When a P interstitial in rutile TiO2 in P4_2/mnm is calculated with DFT (r2SCAN), the distance from the P atom to its nearest neighbour, O (charge +5) is 1.52 Å and the distance from the P atom to its nearest neighbour, O (charge +4) is 1.52 Å. We ran hybrid DFT (HSE06) on an As dangling bond (backed by two Ga and one In) near the interface of Al2O3 on In0.5Ga0.5As(110) (1.0 Å into the In0.5Ga0.5As from interface 2, the lower (110) face of In0.5Ga0.5As against Al2O3) (remark: one site in one model; one charge is only metastable; this method failed its lab check on Si and SiC) and found that its vertical level above valence band of In0.5Ga0.5As (charge 0 to -1) is 0.39 eV, its relaxation energy after the vertical transition (charge 0 to -1) is 0.51 eV and its mass-weighted displacement ΔQ between the charge states (0/-1) is 4.6 amu^½ Å. We ran scalar-relativistic Hartree-Fock on the Sn–Cs pair (neutral atoms, isolated) (spin-polarized (unrestricted), lowest state found) (remark: unlike r2SCAN's) and found that its net number of unpaired spins (0.4 Å apart) is 3, its net number of unpaired spins (0.6 Å apart) is 1 and its net number of unpaired spins (0.7 Å apart) is 3. When a complex of interstitial O and interstitial O in alpha-Al2O3 in R-3c (q = +1, S = 1/2, approximately C1 symmetry) is calculated with r²SCAN on HSE06 geometries, the net spin on all the Al atoms is 0.00 electrons and the net spin on all the O atoms is 1.00 electrons. When a surface N atom (bonded to H and 3 Ga; level with the adsorbate-free surface's top heavy atom) beside reacted H2S (split into SH (on Ga) and H (on N)) on bare GaN(10-10) (coverage 1.01 per nm²) is calculated with r²SCAN on r²SCAN+rVV10 geometries (remark: other products may be lower), the Bader charge of N (ground state) is -1.48 e and the Bader charge of N (with the core hole, counting its charge) is -1.31 e. We ran DFT (r2SCAN) on an O atom (bonded to 2 In and 2 Zn; 3.68 Å from the defect) at an O vacancy (charge 0; the missing O was bonded to 1 In, 1 Ga and 1 Zn; nearest metals In at 1.4 Å, Ga at 1.4 Å, Zn at 2.6 Å, Zn at 3.4 Å and Zn at 3.5 Å) in low-density amorphous InGaZnO4 (5.24 g/cm³) (remark: such values missed their lab check; a learned potential made the glass) and found that its quadrupole coupling C_Q of ¹⁷O is 1.94 MHz and its field-gradient asymmetry η is 0.44. We ran RPBE//rev-vdW-DF2 on NH3 adsorbed on Mo(110) precovered with 5.3 Cl per nm² (1.12 nm² cell) (remark: the same calculation in rev-vdW-DF2 missed its lab check on clean surfaces) and found that its adsorption energy (negative if bound) is -0.33 eV and its change in adsorption energy from the clean surface (positive if weaker) is 0.34 eV. We ran optB88-vdW//rev-vdW-DF2 on CH_ad on the Al3Sc(111) facet terminated by both Al and Sc and already bearing N adatoms at an areal density of 14.6 nm⁻² (slab area 1.16 × 10⁻¹⁴ cm² per cell) (remark: the same calculation in rev-vdW-DF2 missed its lab check on clean surfaces; the surface itself rearranges; the layer rearranges into a lower form than its reference; the layer has a lower arrangement that the search missed; may include a further rebuilding of the surface) and found that its formation energy (against CH4(g) and H2(g)) is 0.56 eV and its change in adsorption energy from the clean surface (positive if weaker) is -0.64 eV.